We ran LAK with a full core hole on r2SCAN geometries on an O atom (neighbours Ga at 1.86 Å (which has 4 O), Ga at 1.88 Å (4 O), In at 2.16 Å (5 O)) in low-density amorphous InGaZnO4 (4.75 g/cm³) (quenched structure 2, no defects, broadening of 1 eV, energy axis shifted so the ZnO peak matches experiment) (remark: such values missed their lab check; a learned potential made the glass) and found that its oxygen K-edge photoabsorption onset (defined by σ reaching 0.25 Mb) is 532.59 eV, its absorption-weighted mean photon energy ⟨E⟩ at the O K edge from 528 to 548 eV is 538.40 eV, its oxygen K-edge absorption peak energy (1st of 2 peaks) is 534.8 eV and its absorption peak position E_peak at the O K edge (peak 2 of 2) is 538.8 eV.
When an O atom (neighbours Ga at 1.80 Å (which has 4 O), Ga at 1.81 Å (4 O), In at 2.60 Å (6 O)) in a-In–Ga–Zn–O with cation ratio In:Ga:Zn = 2:1:1 (quenched structure 2, no defects, broadening of 1 eV, energy axis shifted so the ZnO peak matches experiment) is calculated with r2SCAN with half a core hole (remark: such values missed their lab check; a learned potential made the glass), the oxygen K-edge photoabsorption onset (defined by σ reaching 0.25 Mb) is 532.13 eV, the absorption-weighted mean photon energy ⟨E⟩ at the O K edge from 528 to 548 eV is 539.09 eV, the oxygen K-edge absorption peak energy (1st of 3 peaks) is 535.2 eV, the absorption peak position E_peak at the O K edge (peak 2 of 3) is 538.3 eV and the E_peak (O K-edge absorption, peak 3 of 3) is 545.8 eV.
When an O atom (neighbours Ga at 1.87 Å (which has 4 O), In at 2.04 Å (4 O), In at 2.20 Å (4 O); 2.53 Å from the defect) at an O vacancy (charge 0; the missing O was bonded to 3 In; nearest metals In at 1.8 Å, In at 2.0 Å, In at 2.0 Å, Ga at 3.2 Å and In at 3.6 Å) in amorphous indium gallium oxide with an atomic In:Ga ratio of 1:1 (1 eV line broadening, absolute energy scale set by the measured peak of ZnO) is calculated with r2SCAN with a full core hole (remark: such values missed their lab check; a learned potential made the glass), the oxygen K-edge photoabsorption onset (defined by σ reaching 0.25 Mb) is 531.23 eV, the absorption-weighted mean photon energy ⟨E⟩ at the O K edge from 528 to 548 eV is 538.64 eV, the oxygen K-edge absorption peak energy (1st of 3 peaks) is 533.1 eV, the absorption peak position E_peak at the O K edge (peak 2 of 3) is 536.2 eV and the E_peak (O K-edge absorption, peak 3 of 3) is 542.4 eV.
When the O atom (of those within 4 Å) whose 1s level changes most at an O vacancy (charge +2) in a-In–Ga–Zn–O with cation ratio In:Ga:Zn = 1:1:2 is calculated with LAK with a full core hole on r2SCAN geometries (remark: such values missed their lab check; a learned potential made the glass; some sites aren't minima in HSE06; most sites include a lasting rearrangement of the glass), the mean of 16 site-resolved O K-edge NEXAFS onsets (threshold of 0.25 Mb, spectra broadened by 1 eV and calibrated to the experimental peak of ZnO) is 531.65 eV, the minimum O K-edge absorption onset over 16 sites (cross-section threshold 0.25 Mb, 1 eV broadening, calibrated to the measured ZnO peak) is 530.80 eV, the O K-edge XAS leading-edge position at a cross section of 0.25 Mb, maximum over 16 absorbing sites, with 1 eV broadening and energies calibrated to the measured ZnO peak is 532.70 eV, the standard deviation (1σ) of the O K-edge absorption onset over 16 sites is 0.53 eV, the E_centroid (O K-edge XAS, 528–548 eV, 1 eV broadening, calibrated to expt. ZnO peak, avg. of 16 sites) is 538.39 eV and the centre of gravity of the oxygen K-edge X-ray absorption from 528 to 548 eV, with 1 eV broadening and the energy scale set by the measured ZnO peak, smallest of 16 site values is 537.97 eV.
When an O atom (neighbours Ga at 1.83 Å (which has 5 O), Zn at 1.90 Å (4 O), In at 2.12 Å (6 O)) in a-In–Ga–Zn–O with cation ratio In:Ga:Zn = 3:1:2 (quenched structure 4, no defects, broadening of 1 eV, energy axis shifted so the ZnO peak matches experiment) is calculated with r2SCAN with a full core hole (remark: such values missed their lab check; a learned potential made the glass), the oxygen K-edge photoabsorption onset (defined by σ reaching 0.25 Mb) is 532.08 eV, the absorption-weighted mean photon energy ⟨E⟩ at the O K edge from 528 to 548 eV is 538.92 eV, the oxygen K-edge absorption peak energy (1st of 3 peaks) is 534.1 eV, the absorption peak position E_peak at the O K edge (peak 2 of 3) is 539.6 eV and the E_peak (O K-edge absorption, peak 3 of 3) is 543.9 eV.
When an O atom (neighbours Zn at 1.93 Å (which has 4 O), Zn at 1.96 Å (4 O), In at 2.09 Å (6 O)) in a-In–Ga–Zn–O with cation ratio In:Ga:Zn = 5:1:6 (quenched structure 3, no defects, broadening of 1 eV, energy axis shifted so the ZnO peak matches experiment) is calculated with r2SCAN with half a core hole (remark: such values missed their lab check; a learned potential made the glass), the oxygen K-edge photoabsorption onset (defined by σ reaching 0.25 Mb) is 531.30 eV, the absorption-weighted mean photon energy ⟨E⟩ at the O K edge from 528 to 548 eV is 538.64 eV, the oxygen K-edge absorption peak energy (1st of 3 peaks) is 533.6 eV, the absorption peak position E_peak at the O K edge (peak 2 of 3) is 537.4 eV and the E_peak (O K-edge absorption, peak 3 of 3) is 540.6 eV.
We ran LAK with a full core hole on r2SCAN geometries on an O atom (neighbours Ga at 1.84 Å (which has 4 O), Ga at 1.86 Å (4 O), In at 2.16 Å (6 O)) in amorphous In-Ga-Zn oxide (In:Ga:Zn = 1:3:2) (defect-free, quenched sample 4, 1 eV broadening, energy scale calibrated to ZnO's measured peak) (remark: such values missed their lab check; a learned potential made the glass) and found that its oxygen K-edge photoabsorption onset (defined by σ reaching 0.25 Mb) is 532.14 eV, its absorption-weighted mean photon energy ⟨E⟩ at the O K edge from 528 to 548 eV is 539.00 eV, its oxygen K-edge absorption peak energy (1st of 4 peaks) is 533.8 eV, its absorption peak position E_peak at the O K edge (peak 2 of 4) is 538.8 eV, its E_peak (O K-edge absorption, peak 3 of 4) is 542.2 eV and its O K-edge XANES peak energy (peak 4 of 4) is 547.0 eV.
When the mean spectrum of 8 random O atoms in amorphous In-Zn oxide (In:Zn = 1:1) (defect-free, quenched sample 1, 1 eV broadening, energy scale calibrated to ZnO's measured peak) is calculated with r2SCAN with half a core hole (remark: such values missed their lab check; a learned potential made the glass), the oxygen K-edge photoabsorption onset (defined by σ reaching 0.25 Mb) is 531.22 eV, the absorption-weighted mean photon energy ⟨E⟩ at the O K edge from 528 to 548 eV is 538.50 eV, the oxygen K-edge absorption peak energy (1st of 2 peaks) is 533.6 eV and the absorption peak position E_peak at the O K edge (peak 2 of 2) is 538.1 eV.
We ran LAK with a full core hole on r2SCAN geometries on an O atom (neighbours Ga at 1.92 Å (which has 4 O), Zn at 1.99 Å (4 O), Zn at 2.01 Å (4 O), Zn at 2.07 Å (4 O); 2.55 Å from the defect) at an O vacancy (charge +2; the missing O was bonded to 4 Zn; nearest metals Zn at 2.2 Å, Zn at 2.3 Å, Zn at 2.5 Å, Zn at 2.6 Å and Zn at 2.7 Å) in a-In–Ga–Zn–O with cation ratio In:Ga:Zn = 1:3:6 (1 eV line broadening, absolute energy scale set by the measured peak of ZnO) (remark: such values missed their lab check; a learned potential made the glass) and found that its oxygen K-edge photoabsorption onset (defined by σ reaching 0.25 Mb) is 532.03 eV, its absorption-weighted mean photon energy ⟨E⟩ at the O K edge from 528 to 548 eV is 538.52 eV, its oxygen K-edge absorption peak energy (1st of 3 peaks) is 534.9 eV, its absorption peak position E_peak at the O K edge (peak 2 of 3) is 537.6 eV and its E_peak (O K-edge absorption, peak 3 of 3) is 542.8 eV.
When an O atom (of a hydroxyl; neighbours Zn at 2.02 Å (which has 4 O), In at 2.23 Å (6 O), In at 2.50 Å (6 O); H at 0.993 Å; 0.99 Å from the defect) at interstitial H (charge +1; as a hydroxyl; nearest metals Zn at 2.1 Å, Zn at 2.4 Å, In at 2.6 Å, In at 2.7 Å and Zn at 2.7 Å) in amorphous indium zinc oxide with an atomic In:Zn ratio of 1:3 (1 eV line broadening, absolute energy scale set by the measured peak of ZnO) is calculated with LAK with a full core hole on r2SCAN geometries (remark: such values missed their lab check; a learned potential made the glass; includes a lasting rearrangement of the glass), the oxygen K-edge photoabsorption onset (defined by σ reaching 0.25 Mb) is 533.06 eV, the absorption-weighted mean photon energy ⟨E⟩ at the O K edge from 528 to 548 eV is 539.43 eV, the oxygen K-edge absorption peak energy (1st of 4 peaks) is 535.1 eV, the absorption peak position E_peak at the O K edge (peak 2 of 4) is 537.3 eV, the E_peak (O K-edge absorption, peak 3 of 4) is 539.9 eV and the O K-edge XANES peak energy (peak 4 of 4) is 543.4 eV.
We ran r2SCAN with a full core hole on an O atom (of a hydroxyl; neighbours In at 2.16 Å (which has 6 O), In at 2.16 Å (6 O), Zn at 2.39 Å (5 O); H at 0.985 Å; 0.98 Å from the defect) at interstitial H (charge +1; as a hydroxyl; nearest metals Zn at 2.2 Å, In at 2.5 Å, In at 2.6 Å, In at 2.7 Å and In at 2.9 Å) in a-In–Ga–Zn–O with cation ratio In:Ga:Zn = 10:1:1 (1 eV line broadening, absolute energy scale set by the measured peak of ZnO) (remark: such values missed their lab check; a learned potential made the glass) and found that its oxygen K-edge photoabsorption onset (defined by σ reaching 0.25 Mb) is 533.26 eV, its absorption-weighted mean photon energy ⟨E⟩ at the O K edge from 528 to 548 eV is 539.30 eV, its oxygen K-edge absorption peak energy (1st of 2 peaks) is 537.9 eV and its absorption peak position E_peak at the O K edge (peak 2 of 2) is 540.3 eV.
We ran LAK with a full core hole on r2SCAN geometries on the mean spectrum of 32 random O atoms in a-In–Ga–Zn–O with cation ratio In:Ga:Zn = 4:2:3 (defects: none, broadening: 1 eV, energy calibration: ZnO peak (expt.)) (remark: such values missed their lab check; a learned potential made the glass) and found that its oxygen K-edge photoabsorption onset (defined by σ reaching 0.25 Mb) is 531.71 eV, its absorption-weighted mean photon energy ⟨E⟩ at the O K edge from 528 to 548 eV is 538.49 eV and its O K-edge XAS peak position (only peak) is 534.1 eV.
When an O atom (neighbours Ga at 1.83 Å (which has 4 O), Ga at 1.90 Å (4 O), Zn at 2.08 Å (4 O); 2.48 Å from the defect) at an O vacancy (charge +2; the missing O was bonded to 1 In, 2 Ga and 1 Zn; nearest metals Ga at 2.4 Å, Zn at 2.5 Å, In at 2.5 Å, Ga at 2.8 Å and Ga at 3.6 Å) in a-In–Ga–Zn–O with cation ratio In:Ga:Zn = 1:2:1 (1 eV line broadening, absolute energy scale set by the measured peak of ZnO) is calculated with r2SCAN with half a core hole (remark: such values missed their lab check; a learned potential made the glass), the oxygen K-edge photoabsorption onset (defined by σ reaching 0.25 Mb) is 532.57 eV, the absorption-weighted mean photon energy ⟨E⟩ at the O K edge from 528 to 548 eV is 538.72 eV, the oxygen K-edge absorption peak energy (1st of 2 peaks) is 536.3 eV and the absorption peak position E_peak at the O K edge (peak 2 of 2) is 544.5 eV.
When an O atom (neighbours Ga at 1.87 Å (which has 4 O), Ga at 1.91 Å (4 O), Ga at 1.94 Å (4 O); 2.06 Å from the defect) at an O vacancy (charge +2; the missing O was bonded to 3 Ga; nearest metals Ga at 1.9 Å, Ga at 2.0 Å, Ga at 2.1 Å, Ga at 2.7 Å and Ga at 2.9 Å) in non-crystalline Ga2O3 (1 eV line broadening, absolute energy scale set by the measured peak of ZnO) is calculated with r2SCAN with half a core hole (remark: such values missed their lab check; a learned potential made the glass), the oxygen K-edge photoabsorption onset (defined by σ reaching 0.25 Mb) is 532.89 eV, the absorption-weighted mean photon energy ⟨E⟩ at the O K edge from 528 to 548 eV is 539.11 eV, the oxygen K-edge absorption peak energy (1st of 3 peaks) is 535.0 eV, the absorption peak position E_peak at the O K edge (peak 2 of 3) is 537.5 eV and the E_peak (O K-edge absorption, peak 3 of 3) is 547.1 eV.
When an O atom (neighbours Zn at 1.90 Å (which has 4 O), Zn at 1.95 Å (4 O), Zn at 2.03 Å (4 O), Zn at 2.07 Å (4 O)) in a-In–Ga–Zn–O with cation ratio In:Ga:Zn = 1:1:4 (quenched structure 2, no defects, broadening of 1 eV, energy axis shifted so the ZnO peak matches experiment) is calculated with LAK with a full core hole on r2SCAN geometries (remark: such values missed their lab check; a learned potential made the glass), the oxygen K-edge photoabsorption onset (defined by σ reaching 0.25 Mb) is 531.97 eV, the absorption-weighted mean photon energy ⟨E⟩ at the O K edge from 528 to 548 eV is 538.94 eV, the oxygen K-edge absorption peak energy (1st of 4 peaks) is 534.8 eV, the absorption peak position E_peak at the O K edge (peak 2 of 4) is 536.8 eV, the E_peak (O K-edge absorption, peak 3 of 4) is 540.7 eV and the O K-edge XANES peak energy (peak 4 of 4) is 545.1 eV.
We ran r2SCAN with half a core hole on an O atom (of a hydroxyl; neighbours Zn at 2.03 Å (which has 4 O), In at 2.36 Å (6 O), In at 2.39 Å (6 O); H at 0.969 Å; 0.97 Å from the defect) at interstitial H (charge +1; as a hydroxyl; nearest metals Zn at 2.4 Å, In at 2.7 Å, Ga at 2.8 Å, In at 2.8 Å and Zn at 3.0 Å) in amorphous In-Ga-Zn oxide (In:Ga:Zn = 5:1:3) (1 eV broadening, energy scale calibrated to ZnO's measured peak) (remark: such values missed their lab check; a learned potential made the glass) and found that its oxygen K-edge photoabsorption onset (defined by σ reaching 0.25 Mb) is 533.43 eV, its absorption-weighted mean photon energy ⟨E⟩ at the O K edge from 528 to 548 eV is 539.49 eV, its oxygen K-edge absorption peak energy (1st of 2 peaks) is 537.1 eV and its absorption peak position E_peak at the O K edge (peak 2 of 2) is 539.5 eV.
We ran r2SCAN with half a core hole on an O atom (neighbours Ga at 1.83 Å (which has 4 O), Ga at 1.89 Å (5 O), Zn at 1.97 Å (5 O)) in a-In–Ga–Zn–O with cation ratio In:Ga:Zn = 3:1:1 (quenched structure 4, no defects, broadening of 1 eV, energy axis shifted so the ZnO peak matches experiment) (remark: such values missed their lab check; a learned potential made the glass) and found that its oxygen K-edge photoabsorption onset (defined by σ reaching 0.25 Mb) is 533.06 eV, its absorption-weighted mean photon energy ⟨E⟩ at the O K edge from 528 to 548 eV is 539.12 eV and its O K-edge XAS peak position (only peak) is 538.0 eV.
We ran r2SCAN with a full core hole on an O atom (neighbours Ga at 1.81 Å (which has 4 O), In at 2.01 Å (4 O), Zn at 2.02 Å (4 O); 1.88 Å from the defect) at an O vacancy (charge +2; the missing O was bonded to 2 In, 1 Ga and 1 Zn; nearest metals Ga at 2.1 Å, Zn at 2.4 Å, In at 2.4 Å, In at 2.6 Å and Ga at 3.2 Å) in amorphous In-Ga-Zn oxide (In:Ga:Zn = 2:1:2) (1 eV broadening, energy scale calibrated to ZnO's measured peak) (remark: such values missed their lab check; a learned potential made the glass) and found that its oxygen K-edge photoabsorption onset (defined by σ reaching 0.25 Mb) is 531.56 eV, its absorption-weighted mean photon energy ⟨E⟩ at the O K edge from 528 to 548 eV is 538.71 eV, its oxygen K-edge absorption peak energy (1st of 4 peaks) is 534.4 eV, its absorption peak position E_peak at the O K edge (peak 2 of 4) is 537.5 eV, its E_peak (O K-edge absorption, peak 3 of 4) is 539.3 eV and its O K-edge XANES peak energy (peak 4 of 4) is 544.8 eV.
We ran r2SCAN with half a core hole on an O atom (neighbours In at 2.14 Å (which has 6 O), In at 2.21 Å (6 O), In at 2.31 Å (6 O), In at 2.31 Å (6 O)) in amorphous In2O3 (defect-free, quenched sample 3, 1 eV broadening, energy scale calibrated to ZnO's measured peak) (remark: such values missed their lab check; a learned potential made the glass) and found that its oxygen K-edge photoabsorption onset (defined by σ reaching 0.25 Mb) is 531.12 eV, its absorption-weighted mean photon energy ⟨E⟩ at the O K edge from 528 to 548 eV is 538.30 eV, its oxygen K-edge absorption peak energy (1st of 3 peaks) is 533.0 eV, its absorption peak position E_peak at the O K edge (peak 2 of 3) is 537.6 eV and its E_peak (O K-edge absorption, peak 3 of 3) is 542.4 eV.
When an O atom (neighbours Ga at 1.84 Å (which has 4 O), In at 2.17 Å (6 O), In at 2.22 Å (6 O)) in a-In–Ga–Zn–O with cation ratio In:Ga:Zn = 2:2:1 (quenched structure 3, no defects, broadening of 1 eV, energy axis shifted so the ZnO peak matches experiment) is calculated with r2SCAN with half a core hole (remark: such values missed their lab check; a learned potential made the glass), the oxygen K-edge photoabsorption onset (defined by σ reaching 0.25 Mb) is 531.87 eV, the absorption-weighted mean photon energy ⟨E⟩ at the O K edge from 528 to 548 eV is 538.31 eV, the oxygen K-edge absorption peak energy (1st of 3 peaks) is 534.1 eV, the absorption peak position E_peak at the O K edge (peak 2 of 3) is 536.5 eV and the E_peak (O K-edge absorption, peak 3 of 3) is 538.1 eV.
When an O atom (of a hydroxyl; neighbours In at 2.08 Å (which has 5 O), In at 2.19 Å (6 O); H at 0.970 Å; 0.97 Å from the defect) at interstitial H (charge +1; as a hydroxyl; nearest metals In at 2.6 Å, In at 2.6 Å, Ga at 2.8 Å, In at 2.8 Å and In at 3.2 Å) in amorphous indium gallium oxide with an atomic In:Ga ratio of 3:1 (1 eV line broadening, absolute energy scale set by the measured peak of ZnO) is calculated with r2SCAN with half a core hole (remark: such values missed their lab check; a learned potential made the glass; includes a lasting rearrangement of the glass), the oxygen K-edge photoabsorption onset (defined by σ reaching 0.25 Mb) is 533.40 eV, the absorption-weighted mean photon energy ⟨E⟩ at the O K edge from 528 to 548 eV is 539.64 eV, the oxygen K-edge absorption peak energy (1st of 3 peaks) is 536.2 eV, the absorption peak position E_peak at the O K edge (peak 2 of 3) is 538.6 eV and the E_peak (O K-edge absorption, peak 3 of 3) is 544.0 eV.